At the HSE06 level, MnBe2P2 (P-3m1) shows a computed minimum direct band gap of 2.01 eV.